PBE0 run on cubic BN (boron nitride) in F-43m, Mg–Mg defect pair (Mg_B–Mg_B) finished: ε(0/1-) − Ev = 0.90 eV, ε(1-/2-) − Ev = 2.26 eV
r2SCAN+rVV10 with HSE06 band edges run on monoclinic Ca2BiF in P21/c, O at the F position (remark: further charges may be stable) finished: ε(0/1-) − Ev = 0.22 eV, Ec − ε(0/1-) = 1.34 eV
r2SCAN with HSE06 band edges run on tetragonal AgBi4F13 in I-4, Bi self-interstitial (remark: further charges may be stable) finished: ε(3+/2+) − Ev = 3.05 eV, Ec − ε(3+/2+) = 2.61 eV, ε(2+/1+) − Ev = 3.20 eV, Ec − ε(2+/1+) = 2.46 eV, ε(1+/3-) − Ev = 3.84 eV, Ec − ε(1+/3-) = 1.82 eV
r2SCAN with HSE06 band edges run on monoclinic BiMgVO5 in P21/c, O vacancy, Wyckoff 4e, x = 0.24, y = 0.03, z = 0.98 (remark: further charges may be stable) finished: ε(2+/0) − Ev = 2.70 eV, Ec − ε(2+/0) = 1.70 eV
HSE06 run on wurtzite GaN in P63mc, Cd on Ga's site next to Fe on Ga's site finished: ε(1+/0) − Ev = 0.04 eV, Ec − ε(1+/0) = 3.16 eV, ε(0/1-) − Ev = 0.75 eV, Ec − ε(0/1-) = 2.45 eV
DD-RSH-CAM run on trigonal Li4P2S6 (lithium hexathiohypodiphosphate) in P-3m1, Br at the S position, 6i Wyckoff site with reduced coordinates (0.23, 0.77, 0.24) finished: ε(1+/0) − Ev = 2.39 eV, Ec − ε(1+/0) = 2.03 eV, ε(0/1-) − Ev = 2.63 eV, Ec − ε(0/1-) = 1.80 eV
HSE06 run on YAM (YAM), Mg at the Al position, Wyckoff 4e, x = 0.35, y = 0.68, z = 0.89 finished: ε(1+/1-) − Ev = 1.15 eV, Ec − ε(1+/1-) = 4.89 eV
PBE0 run on A-lanthanum oxide, vacancy–H defect pair (V_O–H_i) finished: ε(2-/3-) − Ev = 5.35 eV
HSE06 run on epsilon-bismuth oxide, Fe at the Bi position finished: ε(2+/1+) − Ev = 0.32 eV, Ec − ε(2+/1+) = 2.95 eV, ε(1+/0) − Ev = 0.63 eV, Ec − ε(1+/0) = 2.64 eV, ε(0/1-) − Ev = 2.08 eV, Ec − ε(0/1-) = 1.19 eV
HSE06 run on Zn4Se3S in R3m, interstitial H finished: ε(1+/1-) − Ev = 1.69 eV, Ec − ε(1+/1-) = 0.79 eV
r2SCAN with HSE06 band edges run on cubic zinc selenide, Ni at the Zn position (remark: further charges may be stable) finished: ε(1+/0) − Ev = 0.26 eV, Ec − ε(1+/0) = 2.15 eV, ε(0/1-) − Ev = 1.82 eV, Ec − ε(0/1-) = 0.59 eV [experimental value: ZnSe (F-43m): defect level above the valence band = 0.16 eV (for Ni, single donor (0/+)), defect level above the valence band = 0.15 eV (for Ni, donor (0/+), substitutional on cation site), defect level above the valence band = 1.85 eV (for Ni, single acceptor (0/-))]
HSE06 run on orthorhombic HfO2 (hafnium oxide) in Pca21, In at the Hf position finished: ε(0/1-) − Ev = 0.61 eV, Ec − ε(0/1-) = 5.48 eV
r2SCAN with HSE06 band edges run on Ag2ScInO4 in P-3m1, N on O's site, site 2d at 1/3 2/3 0.41 (remark: further charges may be stable) finished: ε(0/1-) − Ev = 0.80 eV, Ec − ε(0/1-) = 1.38 eV
r2SCAN with HSE06 band edges run on Li2W2O7 in P-1, Zn on Li's site, site 2i at 0.14 0.5 0.77 (remark: further charges may be stable) finished: ε(1+/0) − Ev = 3.67 eV, Ec − ε(1+/0) = 1.44 eV
HSE06 run on orthorhombic Sr3In2P4 in Pnnm, In vacancy finished: ε(2+/1+) − Ev = 0.12 eV, Ec − ε(2+/1+) = 1.21 eV
HSE06 run on monoclinic C9H5N3 in P21/c, N vacancy, Wyckoff 4e, x = 0.38, y = 0.04, z = 0.66 finished: ε(0/1-) − Ev = 2.20 eV, Ec − ε(0/1-) = 0.93 eV
HSE06 run on cubic diamond (carbon), substitutional Pt atom finished: ε(2+/1+) − Ev = 1.24 eV, Ec − ε(2+/1+) = 4.07 eV, ε(1+/0) − Ev = 2.47 eV, Ec − ε(1+/0) = 2.84 eV, ε(0/1-) − Ev = 3.97 eV, Ec − ε(0/1-) = 1.33 eV
DD-RSH-CAM run on majindeite (Mg2Mo3O8), antisite Mo on the Mg sublattice, Wyckoff site 2b, x = 1/3, y = 2/3, z = 0.44 (remark: further charges may be stable) finished: ε(3+/2+) − Ev = 0.18 eV, Ec − ε(3+/2+) = 3.47 eV, ε(2+/1+) − Ev = 1.13 eV, Ec − ε(2+/1+) = 2.51 eV, ε(1+/0) − Ev = 2.81 eV, Ec − ε(1+/0) = 0.83 eV
r2SCAN with HSE06 band edges run on maricite-type AgMgVO4, Mg vacancy (remark: further charges may be stable) finished: ε(1-/2-) − Ev = 1.09 eV, Ec − ε(1-/2-) = 2.73 eV
HSE06 run on Zr2N2Se in P63/mmc, F on Se's site finished: ε(1+/0) − Ev = 1.14 eV, Ec − ε(1+/0) = 0.01 eV
DD-RSH-CAM run on monoclinic Sr3Al2P4 in C2/c, antisite P on the Al sublattice (remark: further charges may be stable) finished: ε(2+/0) − Ev = 0.93 eV, Ec − ε(2+/0) = 1.24 eV, ε(0/2-) − Ev = 1.76 eV, Ec − ε(0/2-) = 0.42 eV
HSE06 run on CaBi2O4 in C2/c, interstitial Bi finished: ε(3+/2+) − Ev = 2.15 eV, Ec − ε(3+/2+) = 1.52 eV, ε(1-/3-) − Ev = 3.24 eV, Ec − ε(1-/3-) = 0.42 eV
PBE0 run on sapphire (alumina), Ca–Cu defect pair (Ca_Al–Cu_i) finished: ε(2+/1+) − Ev = 1.56 eV, ε(1+/0) − Ev = 3.50 eV
r2SCAN+rVV10 with HSE06 band edges run on tetragonal Cu2MgSnTe4 in I-4, F at the Te position (remark: further charges may be stable) finished: ε(1+/1-) − Ev = 0.30 eV, Ec − ε(1+/1-) = 0.42 eV
r²SCAN run on CuAu-I ordered InGaAs2 in P-4m2, S–vacancy defect pair (S_As–V_Ga), ordered mixed crystal finished: ε(1-/2-) − Ev = 0.23 eV
DD-RSH-CAM run on monoclinic Ba3S4I2 in C2/c, I vacancy finished: ε(1+/1-) − Ev = 1.91 eV, Ec − ε(1+/1-) = 2.21 eV
HSE06 run on monoclinic InGaZnO4 (IGZO) in P2/m, N–Sn defect pair (N_O–Sn_In), ordered mixed crystal finished: ε(1+/0) − Ev = 0.93 eV, Ec − ε(1+/0) = 2.05 eV
r2SCAN with HSE06 band edges run on ZnAl2O4 spinel in Fd-3m, Er on Zn's site (remark: 4f levels left out) finished: ε(1+/0) − Ev = 5.92 eV, Ec − ε(1+/0) = 0.07 eV
r2SCAN+rVV10 with HSE06 band edges run on cubic Cd7ZnTe8 in F-43m, F at the Te position, Wyckoff 16e, x = 0.38, y = 0.38, z = 0.38 finished: ε(1+/1-) − Ev = 1.06 eV, Ec − ε(1+/1-) = 0.55 eV
r2SCAN with HSE06 band edges run on AgCd2AlO4 in I-42m, Sr on Ag's site finished: ε(1+/0) − Ev = 1.34 eV, Ec − ε(1+/0) = 0.02 eV
HSE06 run on rhombohedral CdInPSe in R3m, Mg at the In position finished: ε(0/1-) − Ev = 0.05 eV, Ec − ε(0/1-) = 1.31 eV
r2SCAN with HSE06 band edges run on tetragonal SrCuSF in P4/nmm, F vacancy finished: ε(1+/0) − Ev = 2.03 eV, Ec − ε(1+/0) = 0.84 eV